DFT results

orthorhombic La₂Pd₂ZnHgGa₄ (space group C222, no. 21) / PET-OMat-S (machine-learned potential) (remark: doubtful: the cell and its end members may not have kept one structure) / energy of mixing ΔE_mix (reference states: LaPdZnGa₂ and LaPdHgGa₂, both in space group I4̄m2) -3.455 meV/atom